Computed values

Crystal  Functional  Energy of formation relative to the atom in the silicon crystal [eV]  ΔE of the hop [eV]  Migration energy [eV]
O–Si(IV)–O migration pathway of silicon at the interface between (110)-oriented silicon and SiO2 (model D, around site 25, 141° and 127° Si–O–Si angles)  DFT-HSE06  3.39  0.780  3.05